Fe₄GaMoO₈ (Cm) | r²SCAN+U | density 5.54 g/cm³
CuFeO₃ (R3̄) | r²SCAN+U | formation energy -1.17 eV per atom
Cs₃As₂Br₃F₆ (P321) | r²SCAN+rVV10 | density 3.29 g/cm³ | energy above competing phases 82 meV/atom | cohesive energy 3.45 eV/atom
Sr₂FeInO₅ (Ima2) | r2SCAN | calculated band gap 2.22 eV
HgPdO₃ (Cmmm) | r2SCAN | volume 12.5 Å³ per atom
Mg3CdS4 (Cmmm) | r²SCAN+rVV10 | magnetic moment 0.00 μB per atom
Sm₃Lu₃MoTe₂ (P6̄2m) | a learned potential, on a structure that the potential relaxed and DFT didn't | volume by a learned potential, on a structure that it relaxed and DFT didn't 27.17 Å³ per atom | formation energy by a learned potential, on a structure that it relaxed and DFT didn't -0.718 eV per atom | energy above rivals by a learned potential, on a structure that it relaxed and DFT didn't 134 meV per atom
Fe₃TiO₆ (R3) | r2SCAN | formation energy -2.11 eV per atom
Eu₂HIF₂ (P3m1) | r2SCAN | magnetic moment 2.33 μB per atom
SrLu₂Al₂O₇ (I4/mmm) | r2SCAN | magnetic moment 0.00 μB per atom
BaPbF₆ (R3̄m) | r²SCAN+rVV10 | density 6.13 g/cm³ | energy above competing phases 20 meV/atom | cohesive energy 4.32 eV/atom
Ca2Ir3Ga (P63/mmc) | r2SCAN | formation energy -0.58 eV per atom
RbAuBi (Imma) | HSE06 | calculated band gap 0.00 eV
Ra(N₃)₂ (C2/c), compare: mixture | LDA | volume in LDA 16.54 Å³ per atom | formation energy in LDA -0.386 eV per atom
BiTeF (P3m1) | r²SCAN+D4 | density 7.83 g/cm³ | energy above competing phases 92 meV/atom
Cs₂SnF₆ (P6̄2m) | HSEsol | volume 16.4 Å³ per atom
SrRh (Pnma) | r2SCAN | formation energy -0.24 eV per atom
CsOsO₄ (I4₁/a) | r2SCAN | volume 21.6 Å³ per atom
Cs₄SrSn₃Se₉ (R3) | r2SCAN | calculated band gap 2.12 eV
EuPO₃ (P2₁/c) | r²SCAN+U, with Eu²⁺ and U = 5 eV | band gap with the 4f electrons by r2SCAN+U 4.00 eV
Sb₂Te₃ (Cmcm) | r²SCAN+D4 | density 6.84 g/cm³ | energy above competing phases 170 meV/atom | states at Fermi level 0.52 per eV per atom; vs measured: Sb2Te3 (R-3m): density 6.52 g/cm³
anticotunnite Cs₂Se | rev-vdW-DF2 | calculated band gap 1.88 eV
Na₂Ni₃O₅ (C2/m) | r²SCAN+U | calculated band gap 0.00 eV
Mn₂V₄O₁₃ (C2/m) | r²SCAN+U (remark: the magnetic order is undecided) | magnetic moment 0.42 μB per atom
KCrCl₃ (C2/c) | r²SCAN+U+rVV10 | volume 24.0 Å³ per atom
CrGe (Pnma), no spin | r2SCAN | volume 13.8 Å³ per atom
LiMnPtSn (F4̄3m) | r2SCAN | density 9.79 g/cm³ | energy above competing phases -42 meV/atom | cohesive energy 4.06 eV/atom | states at Fermi level 0.24 per eV per atom
Cs₆InAs₃ (P2₁/m) | r²SCAN+rVV10 | formation energy -0.61 eV per atom
Si₂BrF₇ (Cm) | rev-vdW-DF2 | volume 19.4 Å³ per atom
CoPtRh₂O₆ (R3) | r²SCAN+U (remark: the magnetic order is undecided) | largest atomic moment 2.55 μB | magnetisation 0.00 T | lead of parallel spins over the best other order 0.0 meV per magnetic atom
LiAuO₂ (Pmna) | HSE06 | volume 11.9 Å³ per atom
ScCu4Be (R3m) | r2SCAN | magnetic moment 0.00 μB per atom